Formula, Space group, System, Functional, Remark, Result
C15 ZrMo2, Fd-3m, "(100) surface, ending in 2 Mo over Zr", r2SCAN meta-GGA, -, workfunction 3.67 eV
β-Ga2O3, C2/m, Li on Ga's site next to a vacancy of O, r2SCAN meta-GGA, -, "complex binding energy (Li_Ga^{0} + V_O^{2+} -> (Li_Ga–V_O)^{2+}, positive means attraction) 1.24 eV; complex binding energy (Li_Ga^{-} + V_O^{2+} -> (Li_Ga–V_O)^{+}, positive means attraction) 1.93 eV; complex binding energy (Li_Ga^{2-} + V_O^{2+} -> (Li_Ga–V_O)^{0}, positive means attraction) 2.53 eV; complex binding energy (Li_Ga^{2-} + V_O^{0} -> (Li_Ga–V_O)^{2-}, positive means attraction) 0.91 eV"
BaAl2O4, P6322, "O vacancy, site 2c at 1/3 2/3 0.25", r²SCAN with HSE06 band edges, "further charges may be stable; The perfect crystal gains by a distortion that a defect or a carrier set off in another calculation, so it is probably unstable at 0 K, and these numbers are for the undistorted form", PL band width W(300 K) for electron capture by the +2 state 0.78 eV
La3BeAlS7, P63, Al on Be's site, DD-RSH-CAM, -, (+/0) CTL above the VBM 3.28 eV; (+/0) CTL below the CBM 0.05 eV
CsLa(SO4)2, P21/c, "(10-2) surface, ending in 2 O over O", r2SCAN meta-GGA, -, surface energy γ 0.27 J/m^2
hafnon (hafnium(IV) silicate), -, oxygen vacancy, HSE06 hybrid DFT, -, total magnetization for charge state q = +2 0 μ_B; total magnetization for charge state q = 0 0 μ_B
Ca2ZnSi3, Fmmm, "(001) surface, ending in half a plane of Ca over 2 Si", r2SCAN meta-GGA, -, isotropic surface stress f (tensile positive) 0.6 N/m
Bi10O12(SeO4)3, "C2, No. 5", "(20-1) surface plane, top layer O, then O and BiSe and, on the other side, top layer Bi, then 4 O", r2SCAN meta-GGA, -, mean specific surface energy 0.68 J/m^2; mean tensile surface stress averaged over in-plane directions -0.4 N/m